At the transition-state theory on rev-vdW-DF2//r²SCAN+rVV10 level, the reaction HfCl4 → HfCl3* + Cl* at a full inhibitor layer of aniline (bound by aniline + OH* → C6H6N* + H2O; 3.3 per nm²), less one molecule per cell, on hydroxylated hexagonal La2O3(0001), with 10.0 OH per nm² (1.20 nm² cell, gas at 10 Pa) (remark: not checked against measurements; from a constrained structure, not a true saddle; the inhibitors move aside, over an unknown barrier; the slab has a lower form; the surface has many forms, and lower ones may exist; with estimated vibrations) shows a lg(k/s⁻¹) for the reaction starting from the adsorbed state, 250 °C of 8.1.
At the transition-state theory on rev-vdW-DF2//r²SCAN+rVV10 level, the reaction MoCl5 → MoCl4* + Cl* at a full inhibitor layer of octylphosphonic acid (bound by OctPO3H2 → PC8H18O3* + ½ H2; 5.4 per nm²) on clean W(110) surface (10 Pa gas pressure, 1.48 nm² cell) (remark: not checked against measurements; an inhibitor lifts off the surface, over an unknown barrier; each molecule is taken to wait as the bound ion; from a constrained structure, not a true saddle; includes a rearrangement of the surface; the inhibitors move aside, over an unknown barrier; the top may be a constrained point on the way into the layer; with estimated vibrations) shows a log10 of the reverse rate constant in s⁻¹ at 400 °C of -3.5 and a log10 of the reactive sticking probability at 400 °C of -10.6.
At the HSE06-D3(BJ)//r²SCAN+rVV10 level, the reaction O-H* + Ir(MeCp)(chd) → O-Ir(MeCp)(chd·H)* (Ir(MeCp)(chd) = (1,3-cyclohexadiene)(methylcyclopentadienyl)iridium) at a full inhibitor layer of (dimethylamino)trimethylsilane (bound by SiMe3(NMe2) + H* → SiC3H9* + C2H7N; 2.8 per nm²) on amorphous SiO2 with 4.1 OH per nm² (1.45 nm² cell) (remark: not checked against measurements; from a constrained structure, not a true saddle; one patch of a glass that a learned potential made; the slab has a lower form) shows a TS energy relative to separated reactants of 5.08 eV, an ETS − EIS, with the adsorbed state as initial state (IS) of 5.76 eV and a transition-state energy difference between the inhibited and uninhibited surfaces (inhibited − uninhibited, each at its best site) of 5.15 eV.
According to rev-vdW-DF2//r²SCAN+rVV10, the reaction C5H13O2Si* + H2O → C5H14O3Si + H* at a full inhibitor layer of trimethoxy(propyl)silane (bound by Si(nPr)(OMe)3 → SiC5H13O2* + CH3O*; 1.7 per nm²) on bare (100) face of TiN (surface cell area 1.78 nm²) (remark: r2SCAN+rVV10 missed its lab check on layers' densities and losses; other bonds change too) has an ETS − EIS, with the adsorbed state as initial state (IS) of 1.51 eV, a TS energy relative to separated reactants of 0.96 eV and a reaction energy including product desorption, relative to the separated reactants of 1.08 eV.
According to transition-state theory on optB88-vdW//r²SCAN+rVV10, the reaction Hf(NMe2)4 → C8H23HfN4* + H* (by C-H scission; Hf(NMe2)4 = tetrakis(dimethylamido)hafnium) at a full inhibitor layer of (dimethylamino)trimethylsilane (bound by SiMe3(NMe2) → SiC4H12N* + CH3*; 1.1 per nm²) on bare WC(0001), ending in W (0.88 nm² cell, gas at 10 Pa) (remark: not checked against measurements; assumes that the H is carried off; from a constrained structure, not a true saddle; other bonds change too; with estimated vibrations) has a log10(net TOF / s⁻¹) at 150 °C, without competing reactions of -0.1, a log10(net TOF / s⁻¹) at 250 °C, without competing reactions of -1.4 and a log10(net TOF / s⁻¹) at 350 °C, without competing reactions of -2.3.
According to r²SCAN+rVV10, the reaction [C4H9O3P]H* + Ru(EtCp)2 → [C4H9O3P]Ru(EtCp)* + EtCpH (Ru(EtCp)2 = bis(ethylcyclopentadienyl)ruthenium) at a full inhibitor layer of butylphosphonic acid (bound by BuPO3H2 + OH* → PC4H10O3* + H2O; 3.8 per nm²), less one molecule per cell, on amorphous RuO2 film on Ru(0001) bearing 3.8 OH/nm² (model of the native oxide on Ru) (surface cell area 1.57 nm²) (remark: not checked against measurements; its electronic state is in doubt; one patch of a glass that a learned potential made; the reference layer relaxed to a lower form) has a reaction energy from the separated reactants to the adsorbed products of 0.35 eV and a reaction energy including product desorption, relative to the separated reactants of 1.27 eV.
At the transition-state theory on optB88-vdW//r²SCAN+rVV10 level, HfCl4 adsorbed on a full inhibitor layer of pyridine (bound by pyridine → C5H4N* + H*; 2.0 per nm²) on a-MoO3 with 4.1 OH/nm² (Mo native oxide model) (surface cell area 1.46 nm²) (remark: not checked against measurements; its electronic state is in doubt; one patch of a glass that a learned potential made; with estimated vibrations) shows an Arrhenius desorption activation energy of the intact molecule at 250 °C of 2.06 eV, a log10 k_des (k_des in s⁻¹) for desorption of the intact molecule at 150 °C of -6.7, a log10 k_des (k_des in s⁻¹) for desorption of the intact molecule at 250 °C of -2.0 and a log10 k_des (k_des in s⁻¹) for desorption of the intact molecule at 350 °C of 1.2.
According to optB88-vdW//r²SCAN+rVV10, the reaction Ru(EtCp)2 → Ru(EtCp)* + EtCp* (Ru(EtCp)2 = bis(ethylcyclopentadienyl)ruthenium) on clean Ru(10-10) surface (surface cell area 0.92 nm²) (remark: not checked against measurements; its electronic state is in doubt; r2SCAN+rVV10's magnetism here may be an artefact) has a reaction energy from the separated reactants to the adsorbed products, with the surface annealed of -3.55 eV.
According to transition-state theory on r²SCAN+rVV10, the reaction Ru(dmbd)(CO)2* + H2 → Ru(dmbd)(CO)(H2)* + CO on wurtzite CoO(0001) with 5.7 bridging OH per nm² (a model of cobalt's native oxide), carrying the product of Ru(dmbd)(CO)3 → Ru(dmbd)(CO)2* + CO (10 Pa gas pressure, 1.40 nm² cell) (remark: not checked against measurements; a higher saddle may lie on the way; a lower path may exist; other bonds change too; the ligand could probably leave far faster unaided; with estimated vibrations) has a log10(A / s⁻¹) for the reaction from the adsorbed state at 250 °C of 13.2 and a lg(k/s⁻¹) for the reaction starting from the adsorbed state, 250 °C of -0.5.
According to transition-state theory on HSE06-D3(BJ)//r²SCAN+rVV10, the reaction O-H* + MoCl5 → O-MoCl4* + HCl at a full inhibitor layer of (dimethylamino)trimethylsilane (bound by SiMe3(NMe2) + H* → SiC3H9* + C2H7N; 3.3 per nm²), less one molecule per cell, on Si0.5Ge0.5(100) carrying OH on the Si and H on the Ge of each dimer, alternately on either side of the row (10 Pa gas pressure, 1.22 nm² cell) (remark: not checked against measurements; an electron may have moved between the precursor and the surface; its electronic state is in doubt; one random arrangement of the alloy; with estimated vibrations) has a log10(net TOF / s⁻¹) at 250 °C, without competing reactions of 1.3, a log10(net TOF / s⁻¹) at 400 °C, without competing reactions of 0.8 and a log10(net TOF / s⁻¹) at 550 °C, without competing reactions of 0.5.
At the transition-state theory on optB88-vdW//r²SCAN+rVV10 level, the reaction O-H* + Hf(NMe2)4 → O-Hf(NMe2)3* + HNMe2 (Hf(NMe2)4 = tetrakis(dimethylamido)hafnium) at a full inhibitor layer of butanoic acid (bound by nPrCOOH + OH* → C4H7O2* + H2O; 5.0 per nm²) on a-HfO2 (6.7 OH/nm²) (10 Pa gas pressure, 1.19 nm² cell) (remark: not checked against measurements; from a constrained structure, not a true saddle; one patch of a glass that a learned potential made; with estimated vibrations) shows a lg(k/s⁻¹) for the reaction starting from the adsorbed state, 250 °C of -50.1.
At the transition-state theory on r²SCAN+rVV10 level, bis(cyclopentadienyl)ruthenium adsorbed on β-Si3N4(0001) with 6.0 Si-H and 6.0 NH per nm² (1.50 nm² cell, gas at 10 Pa) (remark: not checked against measurements) shows a log10(equilibrium coverage) of the molecularly adsorbed species at 250 °C, as a fraction of sites and with reactions neglected of -7.5.
According to r²SCAN+rVV10, H2 adsorbed on a full inhibitor layer of acetic acid (bound by AcOH → C2H3O2* + ½ H2; 6.8 per nm²) on clean Co(0001) surface (surface cell area 1.47 nm²) (remark: includes a rearrangement of the surface) has a shortest distance from the molecule's H to the surface's Co of 1.68 Å, a (d_ads − d_gas)/d_gas for the molecule's most stretched H-H bond of 10 % and a Q_Bader(adsorbate) of 0.00 e.
According to r²SCAN+rVV10, the reaction Si(NCO)4 → Si(NCO)3* + NCO* at a full inhibitor layer of butanethiol (bound by BuSH → C4H9S* + ½ H2; 5.9 per nm²) on bare Mo(110) (1.54 nm² cell) (remark: the inhibitors move aside, over an unknown barrier) has a transition-state Bader charge of the reacting Mo atom of 0.46 e, a transition-state Bader charge of the reacting Si atom of 2.69 e and a transition-state Bader charge of the reacting N atom of -1.52 e.
According to transition-state theory on r²SCAN+rVV10, the reaction pyridine → C5H4N* + H* (by C-H scission, with the H going to the surface's N) on clean c-TaN(100), distorted (10 Pa gas pressure, 1.54 nm² cell) (remark: this method missed its lab check on sticking probabilities; a structure isn't fully relaxed; the ideal slab's distortion is peculiar to this cell; with estimated vibrations) has a log10(A / s⁻¹) for the reaction from the adsorbed state at 250 °C of 14.2 and a lg(k/s⁻¹) for the reaction starting from the adsorbed state, 250 °C of -1.9.
According to transition-state theory on r²SCAN+rVV10 (no better than guessing on published processes), the initial uptake of bis(cyclopentadienyl)dimethylhafnium with no inhibitor on clean copper (111) versus OH-terminated amorphous SiO2 (4.1 OH/nm²) (precursor gas at 10 Pa) (remark: this method missed its lab check on sticking probabilities; first steps on ideal surfaces, not a film's selectivity; one patch of a glass that a learned potential made; the limits are for a further step that takes 1 s or no time; the slab has a lower form; this approach missed its lab check on selectivity; uptake on Cu(111) may be too high) has a log10 uptake-rate ratio, Cu(111) over SiO2, at 150 °C (lower bound) of -6.3, a log10 uptake-rate ratio, Cu(111) over SiO2, at 250 °C (lower bound) of -5.9, a log10 uptake-rate ratio, Cu(111) over SiO2, at 350 °C (lower bound) of -5.4 and an upper limit of log10 of the uptake rate on Cu(111) over that on SiO2 at 150 °C of -2.3.
According to transition-state theory on r²SCAN+rVV10, H2 adsorbed on amorphous Ta2O5 with adsorbed O-Mo(PhEt)(PhEt·H)* (OH density 4.7 per nm²) from the addition of bis(ethylbenzene)molybdenum to O-H* with no gas-phase byproduct (10 Pa gas pressure, 1.27 nm² cell) (remark: not checked against measurements; includes a rearrangement of the surface; one patch of a glass that a learned potential made; the precursor's own reaction is doubtful; the slab has a lower form) has a log10(equilibrium coverage) of the molecularly adsorbed species at 250 °C, as a fraction of sites and with reactions neglected of -6.8.
According to transition-state theory on r²SCAN+rVV10, the reaction Ru(chd)(CO)3 → Ru(CO)3* + chd* (Ru(chd)(CO)3 = tricarbonyl(1,3-cyclohexadiene)ruthenium) at a full inhibitor layer of pyridine (bound by pyridine → C5H4N* + ½ H2; 4.7 per nm²), less one molecule per cell, on clean Cu(111) surface (10 Pa gas pressure, 1.48 nm² cell) (remark: not checked against measurements; a by-product's leaving isn't counted; from a constrained structure, not a true saddle; the inhibitors move aside, over an unknown barrier; with estimated vibrations) has a log10(net TOF / s⁻¹) at 150 °C, without competing reactions of -22.3, a log10(net TOF / s⁻¹) at 250 °C, without competing reactions of -18.1 and a log10(net TOF / s⁻¹) at 350 °C, without competing reactions of -15.2.
At the transition-state theory on rev-vdW-DF2//r²SCAN+rVV10 level, HfCl4 adsorbed on a full inhibitor layer of aniline (bound by aniline → aniline*; 1.3 per nm²) on clean Ir(111) surface (surface cell area 1.59 nm²) (remark: not checked against measurements; with estimated vibrations) shows an Arrhenius desorption activation energy of the intact molecule at 250 °C of 2.39 eV, a log10 k_des (k_des in s⁻¹) for desorption of the intact molecule at 150 °C of -11.1, a log10 k_des (k_des in s⁻¹) for desorption of the intact molecule at 250 °C of -5.7 and a log10 k_des (k_des in s⁻¹) for desorption of the intact molecule at 350 °C of -2.0.
At the transition-state theory on rev-vdW-DF2//r²SCAN+rVV10 level, the reaction Hf(NMe2)4 → Hf(NMe2)3* + NMe2* (Hf(NMe2)4 = tetrakis(dimethylamido)hafnium) at a full inhibitor layer of butylphosphonic acid (bound by BuPO3H2 → PC4H10O3* + ½ H2; 4.8 per nm²), less one molecule per cell, on clean Pt(111) surface (10 Pa gas pressure, 1.67 nm² cell) (remark: not checked against measurements; a surface atom is drawn up, over an unknown barrier; from a constrained structure, not a true saddle; the reference layer relaxed to a lower form; with estimated vibrations) shows a lg(k/s⁻¹) for the reaction starting from the adsorbed state, 250 °C of -32.3.
According to transition-state theory on HSE06-D3(BJ)//r²SCAN+rVV10, the reaction Mo(PhEt)(PhEt·H)* + H2 → MoH(PhEt)* + PhEt·H2 on amorphous Al2O3 with adsorbed O-Mo(PhEt)(PhEt·H)* (OH density 7.2 per nm²) from the addition of bis(ethylbenzene)molybdenum to O-H* with no gas-phase byproduct (10 Pa gas pressure, 2.22 nm² cell) (remark: not checked against measurements; a lower path may exist; a spin crossing wasn't calculated; a structure isn't fully relaxed; an unconfirmed saddle; its electronic state is in doubt; one patch of a glass that a learned potential made; the saddle may be that of another motion; the slab has a lower form; with estimated vibrations) has an Arrhenius activation energy Ea with the adsorbed state as initial state, T = 250 °C of 1.35 eV, a lg(k/s⁻¹) for the reaction starting from the adsorbed state, 250 °C of -1.1, a log10 of the reverse rate constant in s⁻¹ at 250 °C of 9.7 and a log10 of the reactive sticking probability at 250 °C of -14.1.
According to HSE06-D3(BJ)//r²SCAN+rVV10, the reaction N-H* + Hf(MeCp)2Me(OMe) → N-Hf(MeCp)2Me* + MeOH (Hf(MeCp)2Me(OMe) = methoxo(methyl)bis(methylcyclopentadienyl)hafnium) on Si(100)-(2×1), with one NH2 and one H on each dimer, and every NH2 on the same side of the row (1.18 nm² cell) (remark: r2SCAN+rVV10 missed its lab check on barriers; a lower path may exist) has a TS energy relative to separated reactants of 0.20 eV.
At the transition-state theory on rev-vdW-DF2//r²SCAN+rVV10 level, the reaction Ru(dmbd)(CO)2* + H2 → Ru(dmbd)(CO)2(H2) (which leaves the surface) on hydroxylated monoclinic ZrO2(-111), with 4.5 bridging OH per nm², carrying the product of Ru(dmbd)(CO)3 → Ru(dmbd)(CO)2* + CO (10 Pa gas pressure, 1.33 nm² cell) (remark: not checked against measurements) shows a log10(net TOF / s⁻¹) at 150 °C, without competing reactions of -2.4, a log10(net TOF / s⁻¹) at 250 °C, without competing reactions of -1.0, a log10(net TOF / s⁻¹) at 350 °C, without competing reactions of -0.1 and a log10(net TOF / s⁻¹) at 450 °C, without competing reactions of 0.6.
According to transition-state theory on r²SCAN+rVV10, the reaction Hf(NMe2)4 → C8H23HfN4* + H* (by C-H scission; Hf(NMe2)4 = tetrakis(dimethylamido)hafnium) at a full inhibitor layer of 3-hexyne (bound by hexyne → C6H9* + H*; 2.6 per nm²), less one molecule per cell, on bare C54-TiSi2(001) (1.57 nm² cell, gas at 10 Pa) (remark: not checked against measurements; assumes that the H is carried off; from a constrained structure, not a true saddle; the slab has a lower form; with estimated vibrations) has a log10(net TOF / s⁻¹) at 250 °C, without competing reactions of -0.8 and a log10(net TOF / s⁻¹) at 350 °C, without competing reactions of -1.8.
At the rev-vdW-DF2//r²SCAN+rVV10 level, the reaction Ru(chd)(CO)2* + H2 → Ru(chd)(CO)(H2)* + CO (with further changes of bonds) on AlN(0001), with NH2 on three in four of the top Al atoms and NH3 on the rest, carrying the product of Ru(chd)(CO)3 → Ru(chd)(CO)2* + CO (surface cell area 1.00 nm²) (remark: not checked against measurements; a higher saddle may lie on the way; the ligand could probably leave far faster unaided; the polar slab has an unscreened field; the reference surface relaxed to a lower form; the saddle may be that of another motion; the surface rearranged as it relaxed) shows a TS energy relative to separated reactants of 2.20 eV.
According to RPBE//r²SCAN+rVV10, the reaction Hf(NEtMe)4 → C12H31HfN4* + H* (by C-H scission; Hf(NEtMe)4 = tetrakis(ethylmethylamido)hafnium) on bare (110) face of NiAl (surface cell area 0.92 nm²) (remark: r2SCAN+rVV10 missed its lab check on barriers; crowded by its periodic images) has an ETS − EIS, with the adsorbed state as initial state (IS) of 0.96 eV and a TS energy relative to separated reactants of 2.05 eV.
At the rev-vdW-DF2//r²SCAN+rVV10 level, the reaction MoCl5 → MoCl4* + Cl* at a full inhibitor layer of aniline (bound by aniline → C6H6N* + ½ H2; 2.4 per nm²), less one molecule per cell, on clean Ta(110) surface (surface cell area 1.23 nm²) (remark: not checked against measurements; its electronic state is in doubt) shows a TS energy relative to separated reactants of -6.29 eV, an ETS − EIS, with the adsorbed state as initial state (IS) of 0.33 eV and a reaction energy from the separated reactants to the adsorbed products of -6.47 eV.